First-principles data

According to r2SCAN, AgIrMg2 (F-43m, cubic) has a heat of formation of -0.1 eV per atom.

At the r2SCAN level, CoBa3N3 (P6_3/m, hexagonal) shows an atomic volume of 23 Å³/atom.